Computed values

Task: estimate the PBEsol+DMFT result for the (001) surface of Mn2Pd3Au6 [C2/m] (9.8 Å film).
Answer: long-time d-shell moment in the paramagnet (maximum over sites) 4.095 μ_B and max. instantaneous d moment 4.163 μ_B

Q: What does PBEsol give for Ge substituting for Cu in delafossite CuAlO2 [R-3m] (1 in 7)?
A: The substitutional energy is 0.79 eV.

Q: What does PBEsol+D3(BJ) give for a neutral In vacancy (site 4 of 4) in In2AlPAs2 [P1] (24-atom cell, from the pure elements) (remark: doubtful: it includes the strain energy of another functional's geometry)?
A: The formation energy is 3.76 eV.

Q: What does rev-vdW-DF2 give for AgNCO [No. 11]?
A: The calculated largest energy gap near the Fermi level is 1.932 eV and the calculated E_gap (HOMO-LUMO) is 1.932 eV.

Q: What does PBEsol give for Ta3Sr2Ba2NaO12 [No. 69]?
A: The maximum zone-centre phonon frequency ω_max of the modelled cell is 840.3 cm-1.

Task: estimate the LDA result for monoclinic Cu2SiS3 (remark: doubtful: it includes the strain energy of another functional's geometry).
Answer: ΔEf -0.53 eV/atom

Q: What does HSE06 give for the neutral nitrogen self-interstitial (N_i) in AlIn4N2As3 [No. 1] (30-atom cell, from the pure elements) (remark: doubtful: it includes the strain energy of another functional's geometry)?
A: The formation energy is 2.29 eV.

Q: What does HISS give for Mg6CuZn [I4/mmm]?
A: The calculated band gap Eg is 0.00 eV.

Task: estimate the r2SCAN result for the (001) surface of Y2AgSe [Cmcm] (4.1 Å film).
Answer: average DOS within approximately ±0.2 eV of the Fermi level 0.746 states/eV per atom

Task: estimate the r2SCAN result for Al3B2P5 [No. 44].
Answer: ΔEf -0.44 eV/atom

Task: estimate the PBEsol result for PbCa4GeO8 [No. 65] (remark: doubtful: it relaxed to a cell whose proportions differ from the given one's by over 8%).
Answer: volume per atom 13.2 Å3/atom

Task: estimate the SCAN result for the (100) surface of BaCaCdPAs [Cmc21] (8.7 Å film) (remark: doubtful: it includes the strain energy of another functional's geometry).
Answer: surface energy γ 0.89 J/m²

Q: What does HSE06 give for manganese on the copper site (Mn_Cu) in CuYBC [No. 129] (1 in 8) (remark: doubtful: a missing or small moment may come from starting with too little spin, or none)?
A: The substitutional energy is 1.63 eV.

Task: estimate the HSE06 result for ordered CuInTe0.75Se0.25S [No. 1].
Answer: volume per atom 25.1 Å3/atom

Task: estimate the PBEsol result for the Al3RuHf2(10-10) surface [No. 194] (13.6 Å film).
Answer: calculated band gap Eg 0.00 eV

Q: What does r2SCAN give for CuIr2Sr2Si3 [No. 38]?
A: The average DOS within approximately ±0.2 eV of the Fermi level is 0.420 states/eV per atom.

Task: estimate the LDA result for Cu substituting for Al in AlB2 [P6/mmm] (1 in 18).
Answer: average DOS within approximately ±0.4 eV of the Fermi level 0.113 states/eV per atom

Task: estimate the r2SCAN result for tin on the selenium site (Sn_Se) (site 1 of 3) in wurtzite-stannite Cu2MgSiSe4 (12.5% Sn).
Answer: length of lattice vector a 7.814 angstrom, length of lattice vector b 6.997 angstrom, length of lattice vector c 6.644 angstrom, avg. dopant–NN distance (4 neighbors) 2.664 angstrom and relative change in volume per atom 3.342 %

Task: estimate the PBEsol result for a neutral antimony monovacancy (V_Sb) (5-fold site) in CuAgBaSb2 [No. 129] (30-atom cell).
Answer: average DOS within approximately ±0.4 eV of the Fermi level 0.356 states/eV per atom

Task: estimate the r2SCAN result for K substituting for Ba in BaSb2P [C2/m] (1 in 8).
Answer: substitutional energy 1.86 eV

Task: estimate the MACE-MPA-0 (machine-learned potential) result for TaSc4PN4 [No. 71].
Answer: ΔEf -1.61 eV/atom

Task: estimate the r2SCAN result for hafnium on the zirconium site (Hf_Zr) (15-fold site) in CoZr2Ge2 [No. 12] (12.5% Hf).
Answer: length of lattice vector a 9.876 angstrom, length of lattice vector b 3.958 angstrom, length of lattice vector c 9.631 angstrom, avg. dopant–NN distance (15 neighbors) 3.030 angstrom and relative change in volume per atom -0.426 %

Task: estimate the BEEF-vdW result for a film, in (11-20) orientation, of In2AgNi2 (about 9 Å thick, with Pd for the outermost Ag).
Answer: vacuum work function 4.60 eV

Q: What does r2SCAN+D3(BJ) give for PdIrSi [No. 216]?
A: The average DOS within approximately ±0.4 eV of the Fermi level is 0.354 states/eV per atom.